{"formula": "reduced-density amorphous InGaZnO4 (ρ = 5.24 g cm⁻³)", "case": "In atom (bonded to 5 O at 2.04 to 2.29 Å), quenched, defect-free, sample ID 3", "xc": "r²SCAN with semicore states", "remark": "such values missed their lab check, which had only other elements; a learned potential made the glass; the sign means little, as η is near 1", "¹¹⁵In NQCC (C_Q) [MHz]": 156}